hexagonal zirconium niobium nitride ZrNbN2 in P-6m2, hexagonal by MS2 → calculated band gap E_g 0.0 eV
hexagonal SiSn in P63mc, hexagonal by HSE06@PBE → calculated band gap E_g 0.6 eV
cubic ZrBaO3, initialized in Pm-3m symmetry by HSE06@PBE → calculated band gap E_g 5.0 eV [expt.: band gap 5.3 eV (cubic perovskite)]
Ga2SeS, sheet by HSE → calculated band gap E_g 3.2 eV